Calculated properties

Ti₂MoFe (space group P2/m) by MACE-MPA-0 (machine-learned potential) => shear modulus (Hill average) 64.01 GPa, Young's modulus (Hill average) 172.0 GPa, Poisson's ratio (Hill average) 0.344, longitudinal speed of sound in a polycrystal 6.212 km/s, transverse speed of sound in a polycrystal 3.033 km/s, elastic Debye temperature 413.4 K
SrCaNCl (space group R3m) by GGA-PBEsol => shear modulus (Hill average) 36.78 GPa, Young's modulus (Hill average) 91.08 GPa, elastic constant C11 116.7 GPa, elastic constant C12 34.77 GPa, elastic constant C13 28.97 GPa